First-principles data

diamond (C), $\mathrm{Se_{C}}$ center, Q = -1, S = 1/2, point group ~Cs by r²SCAN on HSE06 geometries (remark: this charge is never the stable one; probably depends on the cell's size) → total net spin on carbon atoms 0.81 electrons, total net spin on selenium atoms 0.19 electrons
3C-SiC [#216], $\mathrm{Ir_{Si}}$ center, 3C phase, 0 charge state, spin-1/2 state, near-Cs symmetry by r²SCAN on HSE06 geometries (remark: probably depends on the cell's size) → total net spin on carbon atoms 0.36 electrons, total net spin on iridium atoms 0.18 electrons, total net spin on silicon atoms 0.45 electrons
α-quartz SiO$_2$ [#154], $\mathrm{Cu_{i}}$–$\mathrm{C_{O}}$, spin-1/2 center with charge +2 and roughly C1 symmetry by HSE06 (remark: may be spin-contaminated) → total net spin on carbon atoms 1.29 electrons, total net spin on copper atoms -0.43 electrons, total net spin on oxygen atoms 0.09 electrons, total net spin on silicon atoms 0.04 electrons